Q: What does r2SCAN+U shifted to the HSE06 gap give for Li$_2$Fe(CO$_3$)(PO$_4$) [P-1, No. 2]?
A: The refractive index at long wavelengths is 1.70, the electronic permittivity is 2.88, the refractive index at 589 nm is 1.73, the birefringence at long wavelengths is 0.126, the birefringence at 589 nm is 0.140 and the Abbe number is 27.